DFT results

Q: What does transition-state theory on r²SCAN+rVV10 give for the reaction O-H* + Hf(MeCp)2Me2 → O-Hf(MeCp)Me2* + MeCpH (Hf(MeCp)2Me2 = dimethylbis(methylcyclopentadienyl)hafnium) at a full inhibitor layer of aniline (bound by aniline + OH* → C6H6N* + H2O; 4.2 per nm²) on amorphous HfO₂ with 6.7×10¹⁴ OH/cm² (1.19 nm² cell, gas at 10 Pa) (remark: not checked against measurements; crowded by its periodic images; from a constrained structure, not a true saddle; one patch of a glass that a learned potential made; the final products' energy is unknown; with estimated vibrations)?
A: The log10 of the net rate per site in s⁻¹ at 150 °C, ignoring competing reactions is -72.9, the log10 of the net rate per site in s⁻¹ at 250 °C, ignoring competing reactions is -59.4 and the log10 of the net rate per site in s⁻¹ at 350 °C, ignoring competing reactions is -50.3.

Q: What does HSE06 give for N on O's site in amorphous In2O3 (at an O site originally bonded to In at 2.12 Å, In at 2.15 Å, In at 2.17 Å, In at 2.47 Å) (remark: a learned potential made the glass; not checked against measurements, and a related check on crystals missed; a single hole may be bound too weakly; one site in one model; includes a lasting rearrangement of the glass)?
A: The E_c − ε(0/+1) is -0.16 eV and the ε(0/+1) − E_v is 2.20 eV.

Task: estimate the ωB97X-D3(BJ) result for the activated complex in the gas-phase addition reaction between MoO₂Br₂ and HCHO that gives Mo(HCOO)(OH)Br₂ (singlet path, step 2 of 2).
Answer: imaginary-mode wavenumber (magnitude) 1697 cm-1, additional inter-reactant Mo–C bond distance 2.37 Å, Mayer bond order (MBO) of the additional Mo–C bond linking the reactants 0.20, additional inter-reactant Mo–O bond distance 1.98 Å, Mayer bond order (MBO) of the additional Mo–O bond linking the reactants 0.87 and Hirshfeld charge of the first reactant fragment 0.00 e

Task: estimate the PBE0-D3(BJ) result for gaseous Cu(allyl).
Answer: closest Cu-C separation between the central atom and its ligands 1.901 Å, max. Cu-C bond length (central atom to ligand) 3.721 Å, q_IAO of the central Cu 0.33 e and Bader charge of the central Cu atom 0.24 e

Task: estimate the ωB97M-V//ωB97X-D3(BJ) result for the gas-phase dissociation CH2F⁺ → CH2⁺ + F (remark: not checked against measurements).
Answer: fragmentation energy at 0 K 6.50 eV

Task: estimate the LAK + Boltzmann transport result for bcc Mo(211) roughened by a half-monolayer strip of its own atoms between two straight steps (steps about 13.4 Å apart, 73 Å² surface cell) (remark: the same calculation in r2SCAN missed its lab check).
Answer: degree of diffuse electron scattering, 1 - p (0 when purely specular) 0.551, one surface's contribution to (ρ − ρ_0)d in a thick film, averaged over all current directions 6.53 μΩ cm nm, Δρ_∥·t per surface in the large-thickness limit (current parallel to the steps, along [1-1-1]) 4.52 μΩ cm nm and surface-induced resistivity increment times thickness, Δρ_s·d, per surface (thick film, transport along [01-1], perpendicular to the steps) 8.52 μΩ cm nm

Q: What does harmonic transition-state theory on r²SCAN+rVV10//rev-vdW-DF2 give for CH₃C(O)₂CHC(C)O* → CH₃C(CH)(O)O* + CCO* on Ru(10-11) (remark: the same calculation in rev-vdW-DF2 missed its lab check on barriers)?
A: The log10(k_f/s⁻¹) at 200 °C is 0.5, the log10(k_f/s⁻¹) at 300 °C is 2.9, the log10(k_f/s⁻¹) at 400 °C is 4.6 and the log10 k_b (s⁻¹ per site, unit coverages) at 300 °C is 0.3.

Q: What does rev-vdW-DF2 give for adsorbed CCC on Ni(111)?
A: The adsorbate net charge from Bader charge analysis is -0.97 e, the ΔWF on adsorption, 0.85 nm² per adsorbate is 0.06 eV and the ω_max of the adsorbate (harmonic) is 1494 cm-1.

Task: estimate the r²SCAN result for fluorine substituting for oxygen in amorphous InGaZnO₄ generated with a cooling rate of 3 K/ps (charge -1, as a fluoride ion, with two electrons trapped near it, with F bonded to Zn at 2.08 Å, In at 2.16 Å, In at 2.42 Å) (remark: a learned potential made the glass).
Answer: highest harmonic wavenumber of the defect with the host atoms frozen 378 cm-1 and Bader effective charge of that F -0.80 e

Task: estimate the PBEsol result for polar o-HfO₂ co-doped on the cation sublattice with Y (6.25%) and Ta (6.25%) (stress-free, one quasi-random Hf28Y2Ta2O64 cell, uniform polarization reversal through the tetragonal structure) (remark: not checked against measurements).
Answer: polarization reversal barrier 65.1 meV per formula unit, end-point energy difference of the switching path (final minus initial) at fixed dopant arrangement -3.3 meV per formula unit and ferroelectric polarization P_s along c, half of the total reversal 2P_s 53.8 μC/cm²

Q: What does r²SCAN ΔSCF give for a complex of Ga-site Sn and a missing Ga atom (SnGa–VGa) in wurtzite GaN (charge -2, atom: N with 3 Ga at 1.84 to 1.85 Å, 2.1 Å from the defect) (remark: such values missed their lab check)?
A: The binding-energy shift of the N 1s photoemission peak from its position in the defect-free material is -2.23 eV, the initial-state term of ΔE_B(N 1s) (defective minus perfect crystal) is -2.28 eV and the final-state contribution to the N 1s core-level shift relative to the perfect crystal is 0.05 eV.

Q: What does transition-state theory on optB88-vdW//r²SCAN+rVV10 give for the reaction O-H* + RuO4 → O-RuO3(OH)* at a full inhibitor layer of pivalic acid (bound by tBuCOOH + OH* → C5H9O2* + H2O; 2.8 per nm²), less one molecule per cell, on amorphous SiO₂ with 4.1×10¹⁴ OH/cm² (1.45 nm² cell, gas at 10 Pa) (remark: not checked against measurements; one patch of a glass that a learned potential made; the slab has a lower form; with estimated vibrations)?
A: The log10 of the rate constant from the adsorbed state in s⁻¹ at 250 °C is -0.9.

Task: estimate the harmonic transition-state theory on RPBE//rev-vdW-DF2 result for the reaction SiH3F* → SiH3* + F* on Si-terminated PtSi(011) (axes b < a < c).
Answer: log10 k_b (s⁻¹ per site, unit coverages) at 300 °C -6.5 and log10 of the reaction probability per incident gas molecule at 300 °C -11.4

Task: estimate the transition-state theory on optB88-vdW//r²SCAN+rVV10 result for the reaction N-H* + HfCl4 → N-HfCl3* + HCl at a full inhibitor layer of butylamine (bound by BuNH2 → C4H11N*; 1.7 per nm²), less one molecule per cell, on amorphous Si₃N₄, surface groups: 4.3 NH₂/nm² + 4.3 NH/nm² (1.16 nm² cell, gas at 10 Pa) (remark: not checked against measurements; from a constrained structure, not a true saddle; its edge-sharing tetrahedra may be unusually reactive; one patch of a glass that a learned potential made; the products lie above the transition state; the slab has a lower form; with estimated vibrations).
Answer: log10 of the net rate per site in s⁻¹ at 150 °C, ignoring competing reactions -3.8, log10 of the net rate per site in s⁻¹ at 250 °C, ignoring competing reactions 0.1 and log10 of the net rate per site in s⁻¹ at 350 °C, ignoring competing reactions 2.7

Task: estimate the HSE06 result for Cl substituting for O in a stack of amorphous Al₂O₃ sandwiched between W(110) electrodes, with 6.2 nm⁻² of excess O (1.8 Å from the electrode's outer plane at interface 1, at a site bonded to 1 Al + 3 W, 8.8×10¹³ per cm²) (remark: one site in one model; the defect moves or rebonds away from this site; includes a wider rearrangement of the stack; another form of the defect shifts it differently; only its sign was checked against measurements).
Answer: ΔSBH for electrons (positive = increase in effective work function) 0.83 eV

Q: What does RPBE//rev-vdW-DF2 give for CHNH* → HCN* + H* on Si-terminated HfSi(210) (b < c < a) (remark: not checked against measurements)?
A: The ΔE of reaction with adsorbates at infinite separation is 0.36 eV.